Mg4BaSi3 (space group No. 123); GGA-PBEsol; calculated band-gap energy: 0.00 eV
RuMo2B2 (space group No. 58), (221) face; the study of adsorption in BEEF-vdW (on RPBE's structures); BEEF-vdW ensemble uncertainty in the H adsorption energy: 0.06 eV
CuSi8As8S7 (space group No. 1), (01-1) face; r²SCAN+rVV10; specific surface energy: 0.18 J/m2
TiPo (space group No. 194); r²SCAN; modulus of rigidity: 28 GPa; modulus of elasticity: 72 GPa
GaSrGeH (space group No. 156); r²SCAN; B0: 53 GPa
double perovskite RuGdSr2O6; r²SCAN; heat of formation: -2.68 eV/atom
N2S4O2 (space group No. 2), substitutional F on the O site (FO); the study of a defect in HSE06 (with r²SCAN+rVV10's lattice and size correction); HSE06 acceptor ionisation energy of the defect, measured from the top of the valence band: 2.58 eV; deepest defect transition level measured from the nearer of the VBM and CBM (HSE06): 1.00 eV; EC − ED of the dopant (HSE06): 1.98 eV
LiAg7Cd16Al8S32 (space group I-42m); r²SCANh; heat of formation: -0.93 eV/atom
WC-type ruthenium monoboride, (21-30) face; r²SCAN+rVV10; specific surface energy: 3.50 J/m2
ZrGeO4 (space group I41/a); r²SCAN; density: 6.02 g/cm3; E_compound − E_competing phases: -15 meV/atom; crystal binding energy relative to isolated atoms: 6.29 eV/atom
ScTi15S32 (space group R-3m); r²SCANh; heat of formation: -1.52 eV/atom
Zr3AsN (space group No. 63); r²SCAN; total magnetic moment per atom: 0.00 μ_B/atom